Task: estimate the DFT (PBEsol) result for the band of the C-O stretch of CO bonded to Ru (the higher in wavenumber of 2 such; one mode per cell) at the reacting site after the step O-H* + RuCpEt(CO)2 → O-Ru(C5H5)(CO)2* + C2H6 on Q³ α-cristobalite SiO2(101) surface (4.9 SiOH nm⁻²) (1.6 nm² cell) (remark: not checked against measurements; the product may have lower forms).
Answer: infrared intensity (per cell, field normal to the surface) 0.0 km/mol